DFT results

crystal; case; functional; remark; length of the C–H bond [Å]; height relative to the topmost heavy atom of the surface before adsorption [Å]
α-cristobalite SiO2(101) with 4.9 single silanols per nm²; "C atom (in C9H17HfN2O3; bonded to H and 2 C; C-C 1.34 to 1.49 Å) of the adsorbed product of the step O-Hf(C5H5)(NMe2)2* + O3 → O-Hf(NMe2)2(C5H5O3)* (earlier: HfCp(NMe2)3 binds at O-H and loses NMe2 as HNMe2), coverage 0.61 per nm²"; r2SCAN+rVV10; the product may have lower forms; 1.08; 2.3